K2Pd2PtTe4 (space group C2/m) was studied in PET-OMAD-S (machine-learned potential), where its θD from the mean sound velocity equals 106.5 K. As measured, As2Se3 (phase not stated) has a smallest direct gap of 2.0 eV (single crystal, 300 K, optical absorption). Within r2SCAN+D3(BJ), arsenic triselenide (As₂Se₃) (space group Pnma, orthorhombic) is found to have a computed smallest direct gap of 0.990 eV. Cs4AuBr2Cl (space group P2/m) was studied in DD-r2SCANH, where its computed band gap Eg equals 5.40 eV. SiSn (space group R-3m) was studied in r2SCAN meta-GGA, where its frequency of the lowest Γ-point optical mode (negative values denote imaginary frequencies) equals 30.75 cm⁻¹.